Calculated properties

When Ca2Pd2Ge (P4/mbm) is calculated with DFT (r2SCAN), the ρ_calc is 5.79 g/cm3, the formation energy with respect to competing phases is 196 meV atom⁻¹, the cohesive energy E_c is 3.87 eV/atom and the total density of states (TDOS) at E_F is 0.62 per eV per atom.
When infinite-layer CaCuO2 is calculated with r2SCAN+U, the phonon mean free path at 50% cumulative lattice thermal conductivity at 300 K (BTE, r2SCAN+U) is 9.6 nm, the r2SCAN+U BTE 4ph share of heat-carrying phonon scattering at T = 300 K is 15.0 % and the increase in κ_L for isotopically pure versus natural material at 300 K in r2SCAN+U is 1.4 %.
When tetragonal La2CuThO6 (P4/mmm, No. 123) is calculated with DFT (r2SCAN), the net spin moment is 0.00 μB per atom.
When trigonal ordered Ga0.5Al0.5N (P3m1, No. 156) is calculated with B3LYP, the net spin moment is 0.00 μB per atom.
When tetragonal rutile VO2 is calculated with SCAN, the net spin moment is 0.33 μB per atom.
We ran hybrid DFT (HSE06) on SnGeSi2 (I212121) and found that its κ_L along the highest-κ_L direction (BTE, HSE06, 300 K) is 29.42 W/mK and its increase in lattice thermal conductivity on isotopic purification at 300 K (HSE06) is 11.1 %.
We ran time-dependent r2SCAN on cubic LiAl5S8 (F-43m, No. 216) and found that its energy loss at the strongest EEL peak by time-dependent density functional theory is 19.8 eV.
We ran DFT (r2SCAN) on the (1 1 0) zinc-blende ZnO surface and found that its surface energy σ is 1.15 J/m².
When cubic Be5Al3B4 (P-43m, No. 215) is calculated with DFT (r2SCAN), the ρ_calc is 2.43 g/cm3, the formation energy with respect to competing phases is 26 meV atom⁻¹, the cohesive energy E_c is 4.60 eV/atom and the total density of states (TDOS) at E_F is 0.13 per eV per atom.
When ThB4 (P4/mbm) is calculated with phonons alone in PBEsol, at 300 K, the electronic mean free path ℓ at T = 300 K is 18.2 nm.
We ran r2SCAN+DMFT at 600 K with a fixed double counting, paramagnetic, with an assumed rate for phonons on cubic MnFe3 (Fm-3m, No. 225) (double counting: fixed, bands: r2scan, kelvin: 600) and found that its electrical resistivity at 600 K from dynamical mean-field theory is 84 μΩ·cm and its DFT+DMFT thermopower S(600 K) is -2 μV K⁻¹.
We ran r2SCANh on Bi2Ti2O7 (Ima2) and found that its net spin moment is 0.00 μB per atom.
We ran Boltzmann equation in the hybrid HSE06 on tetragonal PdPtS2 (P42/m, No. 84) and found that its κ_C/(κ_P + κ_C) at 300 K (phonon BTE, HSE06) is 0.00 %, its max-to-min anisotropy ratio of the phonon thermal conductivity at 300 K from HSE06 BTE calculations is 1.31, its smallest principal value of the HSE06 BTE lattice thermal conductivity tensor at 300 K is 24.47 W/mK, its HSE06-BTE average phonon linewidth normalized by frequency at 300 K is 0.20 % and its HSE06 lattice thermal conductivity κ_lat at 300 K, averaged over x, y and z is 29.6 W/mK.
We ran DFT (r2SCAN) on SrPt2S3 (P41212) and found that its mean atomic volume is 23.1 Å3/atom.
We ran r2SCAN+U on monoclinic Pt2TiO6 (C2/m, No. 12) and found that its mean atomic volume is 11.2 Å3/atom.
We ran phonons alone in r2SCAN, at 300 K on trigonal TiBe2C2 (P-3m1, No. 164) (spin-orbit: if heavy) and found that its phonon-limited electrical resistivity at 300 K (r2SCAN, including any spin-orbit correction) is 18.44 μΩ·cm and its electron λ_mfp (300 K, r2SCAN, any SOC correction applied) is 18.2 nm.